Calculated properties

Crystal & Space group & System & Theory & Remark & Result \\
\hline
a-In–Ga–Zn–O with cation ratio In:Ga:Zn = 10:1:1 & - & In atom (neighbours O at 2.05, 2.09, 2.14, 2.18, 2.23 and 2.26 Å; nearest metal In at 3.06 Å; 2.78 Å from the defect) at interstitial H (charge +1; as a hydroxyl; nearest metals Zn at 2.5 Å, In at 2.7 Å, In at 2.8 Å, In at 2.8 Å and In at 3.4 Å) & LAK ΔSCF on r²SCAN geometries & not checked against measurements; a learned potential made the glass; without the cell's charged background, about 0.2 eV higher per unit of positive charge & In 3d XPS binding energy shift vs. the mean over In atoms in the defect-free film -0.37 eV \\
hexagonal GaN & - & Fe$_\text{Ga}$–O$_\text{N}$ pair, charge 0, spin 2, about Cs symmetry, nucleus: Ga with 4 N at 1.91 to 1.96 Å, 3.2 Å from the atom with the most spin, mean of 2 alike & r²SCAN on HSE06 geometries & the isotropic part lacks core polarization; in a test radical the isotropic part was over 25% off the all-electron value & isotropic hyperfine parameter a(⁶⁹Ga) 10.4 MHz; b(⁶⁹Ga) (axial hf term, A∥ = a + 2b) 0.76 MHz \\
Al$_{2}$O$_{3}$ (amorphous, 7.2 surface OH per nm²) & - & surface O atom (bonded to H and 2 Al, and to Hf of the adsorbate; donating an H bond to O; 1.3 Å below the adsorbate-free surface's top heavy atom) beside intact adsorbed Hf(OtBu)4, coverage 0.45 per nm² & PBEsol ΔSCF on r²SCAN+rVV10 geometries & its lab check passed, but had no case like this; one small patch, and a learned potential made the glass; the surface is metastable, as it has a lower form; partly dissociated, with a bond stretched by over 18%; a bond of the surface opens & binding energy E$_{b}$ of the oxygen 1s level with respect to the vacuum level of the surface without adsorbates (calibrated to one measured line) 537.20 eV; O 1s binding energy shift relative to the substrate peak 1.16 eV \\
oxygen-vacancy–nitrogen complex near the interface of Al$_{2}$O$_{3}$-capped GaN(0001) & - & 0.8 Å into the amorphous Al2O3 from interface 1, the Ga face, (0001), of GaN against Al2O3 & HSE & one site in one model; a lower structure may be missing; not checked against measurements & energy gain upon attaching an isolated nitrogen atom with the electron chemical potential at the VBM of GaN 1.97 eV; energy released on binding a free N atom with the Fermi level in the middle of the GaN band gap 4.48 eV \\
Fe diffusion along the coincidence interface of Cu(111) with β-Si3N4(0001) & - & matched at 9:1 surface cells, rotated by 0°, Si3N4 strained by -0.3% and -0.3% & GGA-PBEsol & the same calculation in r2SCAN missed its lab check; an idealized interface & [$\bar{1}$01] diffusion activation energy, migration plus any defect formation 2.15 eV; [1$\bar{2}$1] diffusion activation energy, migration plus any defect formation 2.15 eV \\
AlAs & #216 & interstitial hydrogen at the 90° Shockley partial with an aluminum core, Burgers vector 1/6⟨112⟩, line along ⟨110⟩, glide plane (111), core structure: glide set, with the double-period reconstruction, one defect per 16.1 Å of line & HSE06 on r²SCAN geometries & the same calculation in r2SCAN missed its lab check in Si; includes the potential of a charged line, which depends on the cell & binding energy to the dislocation (positive = attractive) for a mid-gap Fermi level, charge state +1 at the core and -1 in the bulk 2.23 eV; E$_{b}$ to the dislocation (q = +1, E$_{b}$ > 0 attractive) 2.23 eV \\
In_Hf point defect close to the interface of amorphous HfO$_{2}$ on amorphous InGaZn$_{4}$O$_{7}$ & - & 6.0 Å into the amorphous HfO2 from interface 2, at a site bonded to 6 O & TASK & one site in one model; involves a charge at which the stack's own anions bond to each other; the same calculation in HSE06 missed its lab check & effective electron correlation energy, U_eff, of the defect in charge state 0 -0.61 eV \\
dissociation of Al(CH$_{3}$)$_{3}$* into Al(CH$_{3}$)$_{2}$* and CH$_{3}$* on the Rh(211) surface precovered with CH$_{3}$ at 7.5 nm⁻² & - & 1.07 nm² cell & harmonic transition-state theory on r²SCAN+rVV10//rev-vdW-DF2 & the same calculation in rev-vdW-DF2 missed its lab check on clean surfaces' barriers; an adsorbed state may be short-lived; it may split as it lands; the layer rearranges into a higher form than its reference, and a lower one may exist; the slab's lower magnetic state isn't used; may be too fast, as any rise to the separated fragments isn't counted & log10 of the forward rate constant in s⁻¹ at 200 °C 2.1; log10 of the forward rate constant in s⁻¹ at 300 °C 3.4; log10 of the forward rate constant in s⁻¹ at 400 °C 4.3 \\